First-principles data

With r²SCAN, we obtain for Hf₅Ga₄ (No. 193) a volume per atom of 18.7 A^3/atom.
With r2SCANh, we obtain for manganese(III) phosphate (No. 15) a r2SCANh band gap of 2.22 eV and a minimum direct gap minus fundamental gap from r2SCANh of 0.00 eV.